RPBE gives Ni at the Σ9 (221)[1-10] symmetric tilt grain boundary in fcc Cu (1.3 at/nm² of solute) (remark: the same calculation in r2SCAN missed its lab check; the solute's site lies off the boundary plane) a segregation energy from its most stable site in bulk Cu (negative if bound) (most stable site) of 0.00 eV.